DFT results

At the r2SCAN-L level, Rb4AlGa3Si2Ge2 [Imm2, orthorhombic] (+0.8% uniaxial strain along [001]) shows a calculated E_g^dir of 0.293 eV.
At the DFT-r2SCAN level, TlSb2O4Br [P4/mmm] shows a V/N of 16 Å3/atom.